Calculated properties

1. TiCoCu (space group #107), +1.6% isotropic strain within the (001) plane: DFT (r2SCAN) N(E) within ~0.2 eV of E_F 0.662 states/eV per atom, Fermi velocity averaged over the Fermi surface 2.476 10⁵ m/s, spin polarization ratio near the Fermi energy -48.62 %, largest on-site spin moment 1.295 Bohr magnetons, ΔE vs. the undeformed cell 4.902 meV atom⁻¹, ⟨σ_∥⟩ (tension positive) 3.888 GPa
2. Nb5Pt (space group #12): DFT (r2SCAN) N(E) within ~0.2 eV of E_F 0.758 states/eV per atom, G_H 63.36 GPa, VRH Young's modulus 171.9 GPa, Poisson's ratio (Voigt–Reuss–Hill average) 0.356, aggregate compressional wave velocity V_P 5.221 km s⁻¹, speed of sound (shear waves, polycrystal) 2.465 km s⁻¹
3. Ti2VNi3 (space group #166), at the lattice parameters of Zr2VNi3: DFT (PBEsol) N(E) within ~0.2 eV of E_F 1.486 states/eV per atom
4. Mo4IrRhCu2 (space group #123), ε_biax = -4.5% in the (001) plane, all other strains zero: r2SCAN+SOC N(E) within ~0.2 eV of E_F 0.852 states/eV per atom
5. Pd3Au (space group #65): DFT (r2SCAN) N(E) within ~0.2 eV of E_F 1.419 states/eV per atom, Fermi velocity averaged over the Fermi surface 2.760 10⁵ m/s, G_H 37.67 GPa, VRH Young's modulus 105.5 GPa, Poisson's ratio (Voigt–Reuss–Hill average) 0.401, aggregate compressional wave velocity V_P 4.071 km s⁻¹
6. GaPbBi2 (space group #225): DFT-LDA (remark: doubtful) N(E) within ~0.2 eV of E_F 0.648 states/eV per atom, Fermi velocity averaged over the Fermi surface 9.446 10⁵ m/s
7. W2Co3Ag3 (space group #38), external pressure of 5 GPa: MS1 N(E) within ~0.2 eV of E_F 0.938 states/eV per atom
8. Hg2SnGeSb3P (space group P1): SCAN+rVV10 N(E) within ~0.2 eV of E_F 0.051 states/eV per atom